First-principles data

When the point defect N_Al in wurtzite aluminum nitride (P63mc) (charge +3, spin 1/2, about Cs symmetry, nucleus: Al with 4 N at 1.88 to 1.90 Å, 4.6 Å from the atom with the most spin, mean of 2 alike) is calculated with r2SCAN on HSE06 geometries, the ²⁷Al nuclear quadrupole coupling constant (NQCC) is 1.96 MHz and the site spin magnetisation (Voronoi-cell integration) is 0.005 electrons.
We ran HSE06 ΔSCF on r2SCAN+rVV10 geometries on a Cl atom (bonded to Zr; accepting an H bond from O; one of 4 alike) of intact adsorbed ZrCl4 on hydroxyl-terminated α-Al2O3(0001) at a bridging OH coverage of 15.3 nm⁻² (coverage 0.73 per nm²) (remark: its lab check passed, but had no case like this) and found that its Cl 2p3/2 core ionization energy (relative to the vacuum level of the surface with no adsorbate, calibrated using one experimental peak) is 202.07 eV.
We ran HSE06 (relaxed in HSE06) on interstitial H in amorphous In-Ga-Zn-O with an In:Ga:Zn atomic ratio of 1:3:2 (mean over samples, Fermi level at the conduction band minimum, against ½H2) (remark: a learned potential made the glass; not checked against measurements) and found that its min. E_f over sites (charge state +1) is -0.68 eV and its energy of formation at the most favourable site (charge -1, only the hydride included at -1) is 0.45 eV.
We ran rev-vdW-DF2//r2SCAN+rVV10 on the reaction AsH3(g) → AsH2* + H* (dissociative adsorption) at the two atoms of one dimer (bare Si and bare Si) on clean Si0.5Ge0.5(001)-(2×1) surface (2.46 nm² cell) (remark: r2SCAN+rVV10 missed its lab check on barriers; one random arrangement of the alloy) and found that its barrier height referenced to the adsorbed state is 0.70 eV, its ΔE_TS with reactants at infinite separation as reference is -0.19 eV and its activation energy for the back reaction is 1.97 eV.
We ran DFT (PBEsol) on SiC (P63mc) (4H polytype, in compression along [0001], other stresses relaxed) and found that its σ_true (compression positive) at compressive strain ε = 0.8% is 4.33 GPa, its σ_true (compression positive) at compressive strain ε = 2% is 11.0 GPa, its σ_true (compression positive) at compressive strain ε = 4% is 22.4 GPa, its σ_true (compression positive) at compressive strain ε = 6% is 34.1 GPa, its σ_true (compression positive) at compressive strain ε = 8% is 45.8 GPa and its σ_true (compression positive) at compressive strain ε = 10% is 57.3 GPa.
When a Si atom (in C2H8NSi; bonded to 2 H and N, and to O of the surface) of reacted SiH3(NMe2) (split into C2H8NSi (on Mo and O) and H (on Mo)) on Mo(110) surface with a 1/2 ML (2×1) oxygen overlayer in threefold sites (coverage 0.89 per nm²) is calculated with r2SCAN on r2SCAN+rVV10 geometries (remark: other products may be lower), the ground-state Bader charge of Si is 2.87 e, the Bader charge on Si in the core-hole state, including the charge of the hole is 2.39 e and the ΔN_Bader of the adsorbate (core-hole state minus ground state, overestimates charge transfer) is 0.56.
When a full inhibitor layer of (tert-butyl)(dimethylamino)dimethylsilane (bound by SiMe2(tBu)(NMe2) + H* → SiC6H15* + C2H7N) on amorphous SiO2 with 4.1×10¹⁴ OH/cm² (1.45 nm² cell, 2.1 molecules per nm²) is calculated with optB88-vdW//r2SCAN+rVV10 (remark: r2SCAN+rVV10 missed its lab check on layers' densities and losses; one patch of a glass that a learned potential made; the slab has a lower form), the average reaction energy per molecule is -1.14 eV and the ΔE_r of re-attaching the weakest-held molecule is -0.95 eV.
When Sr on Si's site in β-Si3N4 (P63/m) is calculated with r2SCAN meta-GGA, the no. of unpaired electrons for defect charge -1 is 1 and the no. of unpaired electrons for defect charge -2 is 0.0.
We ran r2SCAN on r2SCAN+rVV10 geometries on a surface O atom (bonded to 3 Ti; accepting an H bond from N; 0.1 Å below the adsorbate-free surface's top heavy atom) beside reacted SiMe2(NMe2)2 (turned into C6H19N2Si (with H from the slab, with no bond to the surface)) on (111) face of TiN with a full O adlayer, one-third H-capped, occupying the positions of the missing next N layer (coverage 1.08 per nm²) (remark: an idealized termination; other products may be lower) and found that its ground-state Bader charge of O is -1.28 e.
We ran optB86b-vdW on r2SCAN geometries on the point defect Pt_i in tetragonal tungsten disilicide (I4/mmm) (remark: not checked against measurements; may not be converged with the cell's size) and found that its Pt defect formation energy (reference: elemental bulk Pt) is 3.89 eV.
We ran LAK on r2SCAN geometries on an O atom (bonded to 2 In and 1 Ga; 3.78 Å from the defect) at an O vacancy (charge +2; the missing O was bonded to 1 In, 1 Ga and 1 Zn; nearest metals In at 1.8 Å, Zn at 2.1 Å, Ga at 2.5 Å, Zn at 2.8 Å and Zn at 3.1 Å) in InGaZnO4 (amorphous, low density, 5.24 g/cm³) (remark: such values missed their lab check; a learned potential made the glass; includes a lasting rearrangement of the glass) and found that its ¹⁷O quadrupole coupling C_Q (eQV_zz/h) is 5.50 MHz.
We ran TASK on r2SCAN+rVV10 geometries on N-doped 2H-WS2 (P63/mmc) with 2.08% of S sites substituted (7.7×10²⁰ cm⁻³) (bulk layered crystal, periodic array of neutral dopants, at the undoped r2SCAN+rVV10 lattice, no spin-orbit coupling) (remark: not checked against measurements) and found that its spectral weight of the unfolded band at the Fermi surface is 58 %, its N-projected weight of the band at E_F is 10 % and its contribution of the replaced host atom to the band at the Fermi surface before doping is 0.7 %.
When a C atom (in C4F3; bonded to F and C, and to Si of the surface) of reacted hexafluorobutadiene (split into C4F3 (on Si and Ti) and 3 × F (on Ti)) on clean (001)-oriented C54 TiSi2 surface (coverage 0.64 per nm²) is calculated with RPBE ΔSCF on r2SCAN+rVV10 geometries (remark: its lab check passed, but had no case like this; the thin slab distorts; the surface is metastable, as it has a lower form; other products may be lower), the BE(C 1s) relative to the Fermi edge with single-line experimental calibration is 285.06 eV.
We ran r2SCAN+rVV10 on r2SCAN geometries on an interstitial metal atom, Ru, in organosilicate low-k dielectric (SiCOH) with [CH3]/[Si] = 2/3 (charge 0, mean over cells' lowest sites) (remark: not checked against measurements; the glass is a bond-switching model) and found that its solution energy with respect to elemental bulk Ru is 4.29 eV and its insertion energy relative to an isolated Ru atom is -2.38 eV.
We ran RPBE//rev-vdW-DF2 on the reaction Ir(C2H4)2(Cp)* + O* → Ir(C2H4)2* + cyclo[CH(O)CHCHCHCH]* on Ir(211) (remark: this method puts whole depositions too far uphill) and found that its ΔE of reaction with adsorbates at infinite separation is -1.55 eV.
We ran HSE06 on r2SCAN+rVV10 geometries on tetragonal (P42/nmc) Hf0.5Zr0.5O2 with Y on 3.12% of the cation sites, Sc on 3.12% of the cation sites and compensating vacancies on 1.56% of the O sites (stress-free, one quasi-random Hf15Zr15YScO63 cell) (remark: not checked against measurements) and found that its calculated band gap (counting any defect levels) is 5.70 eV.
When an adlayer of EtCp on Ni/Si-terminated NiSi(111) (1.16 nm² cell) is calculated with rev-vdW-DF2, the work function for an areal density of 0.9 adsorbates per nm² is 4.15 eV, the mean Bader charge per adsorbate at 0.9 per nm² is -1.70 e, the work function for an areal density of 1.7 adsorbates per nm² is 3.97 eV, the mean Bader charge per adsorbate at 1.7 per nm² is -1.74 e, the work function for an areal density of 2.6 adsorbates per nm² is 3.71 eV and the mean Bader charge per adsorbate at 2.6 per nm² is -1.76 e.
We ran r2SCAN molecular dynamics on one impact of a neutral 35 eV Ar atom on Si(100)-(2×1):Cl with one Cl per dimer Si atom (incident along the normal, aimed at a point 0.1 Å from the highest Si atom, on a line that passes 0.75 Å from Cl 1.9 Å above the top and 0.10 Å from Si at the top, slab at 0 K, depths below the host's highest atom, negative above it) (remark: one trajectory, not a mean) and found that its total kinetic energy of the slab atoms after 31.4 fs is 20.97 eV, its total kinetic energy of the slab atoms after 41.3 fs is 22.62 eV, its total kinetic energy of the slab atoms after 83.2 fs is 18.60 eV, its total kinetic energy of the slab atoms after 155.2 fs is 9.44 eV, its total kinetic energy of the slab atoms after 215.2 fs is 9.33 eV and its total kinetic energy of the slab atoms after 269 fs is 12.62 eV.
We ran ωB97M-V//ωB97X-D3(BJ) on gaseous CH2FCH (remark: not checked against measurements; a ground state's spin is unsure) and found that its adiabatic ionisation energy to the rearranged cation is 6.80 eV.
When yttrium-doped Hf0.5Zr0.5O2, antipolar orthorhombic phase (Pbca), 6.25% of cation sites doped, 1.56% of oxygen sites vacant as compensation (clamped to the polar phase's (111) plane at -3% biaxial strain, in its own lowest orientation, one quasi-random Hf15Zr15Y2O63 cell) is calculated with r2SCAN meta-GGA (remark: not checked against measurements), the shortest axis of the pseudocubic unit cell is 4.990 Å, the median of the three pseudocubic lattice parameters is 5.056 Å and the largest of the three pseudocubic cell lengths is 5.206 Å.
When the C_O–N_O center in monoclinic hafnia (charge +3, on the O site with 3 Hf at 2.04 to 2.14 Å) is calculated with r2SCAN meta-GGA, the Bader effective charge of an individual Hf atom at a distance of 2.2 Å from the defect center is 2.57 e, the Bader effective charge of an individual O atom at a distance of 2.5 Å from the defect center is -1.31 e, the Bader effective charge of an individual Hf atom at a distance of 2.6 Å from the defect center is 2.59 e, the Bader effective charge of an individual O atom at a distance of 2.6 Å from the defect center is -1.34 e, the average net Bader charge of 2 oxygen atoms at a distance of 2.7 Å from the defect centre is -1.31 e and the Bader effective charge of an individual O atom at a distance of 2.8 Å from the defect center is -1.36 e.
We ran CCSD(T)//ωB97X-D3(BJ) on the gas-phase dissociative ionization e⁻ + AlMe2(NHMe) → AlMe(NHMe)⁺ + CH3 + 2 e⁻ (remark: not checked against measurements) and found that its thermochemical reaction threshold ΔE(0 K) is 9.90 eV.
When interstitial Pd in Pd2Al3 (P-3m1) (in an open site, not as a dumbbell, lowest such form found) is calculated with PBEsol + dilute-defect thermodynamics (remark: not checked against measurements), the effective defect formation energy E_f,eff from the local Arrhenius slope of concentration at 300 °C, stoichiometric compound is 0.48 eV, the apparent defect formation energy at 300 °C, 0.2 at.% excess Al is 0.85 eV and the apparent defect formation energy at 300 °C, 0.2 at.% excess Pd is 0.01 eV.
We ran r2SCAN+rVV10 on the point defect Si_Sn in romarchite (tin monoxide) and found that its Bader charge of the Si atom in charge state +1 is 2.45 e.
We ran scalar-relativistic CCSD(T) on a neutral F atom interacting with a neutral Ru atom in vacuum (lowest electronic state found, head-on collision, by centre-of-mass energy) (remark: not checked against measurements) and found that its distance of closest approach at 1000 eV is 0.4613 Å and its distance of closest approach at 3000 eV is 0.3015 Å.
When a single Mo adatom on Pd(111) is calculated with r2SCAN+rVV10 (remark: this method missed its lab check on barriers; functionals disagree on its spin; the slab's magnetism may be an artefact), the adatom migration barrier for hopping in the most favorable direction is 0.079 eV.
When the gas-phase dissociation CFI3⁻ → CFI2⁻ + I is calculated with ωB97M-V//ωB97X-D3(BJ) (remark: not checked against measurements), the E_diss at 0 K is 1.19 eV.
We ran scalar-relativistic r2SCAN on an isolated pair of neutral Zr and Au atoms (lowest electronic state found, relative to the separate atoms) (remark: not checked against measurements; r2SCAN's free Zr atom has a configuration that isn't the lowest in CCSD(T)) and found that its pair potential V(r) at r = 1.8 Å is 4.622 eV, its pair potential V(r) at r = 2 Å is -0.156 eV and its pair potential V(r) at r = 2.2 Å is -2.229 eV.
We ran CCSD(T)//ωB97X-D3(BJ) on the gas-phase dissociative ionization e⁻ + BH2(tBu) → BH(tBu) + H⁺ + 2 e⁻ (remark: not checked against measurements) and found that its thermochemical reaction threshold ΔE(0 K) is 18.05 eV.
We ran r2SCAN-D4//ωB97X-D3(BJ) on the gas-phase reaction SnCl4 + HI → SnCl3I + HCl and found that its enthalpy change of the reaction at 298 K is -21.8 kJ mol⁻¹.
We ran r2SCAN meta-GGA on an In atom (bonded to 6 O; 2.67 Å from the defect) at interstitial H (charge -1; as a hydroxyl; nearest metals In at 2.7 Å, In at 2.8 Å, In at 2.9 Å, Ga at 2.9 Å and Zn at 3.1 Å) in amorphous In-Ga-Zn-O (In:Ga:Zn = 3:1:1) (remark: such values missed their lab check, which had only other elements; a learned potential made the glass; it may ionize in a larger cell; metals trap two of the electrons, and in HSE06 such forms are almost never as stable as charge +1; includes a lasting rearrangement of the glass) and found that its ¹¹⁵In quadrupolar coupling constant C_Q is 245 MHz and its EFG asymmetry parameter η is 0.20.
When gaseous ZnEt(nPr) (name: ethyl(propyl)zinc) is calculated with r2SCAN-D4//ωB97X-D3(BJ) (remark: this method's mean absolute error is over its lab check's limit), the first vertical ionization energy is 8.22 eV.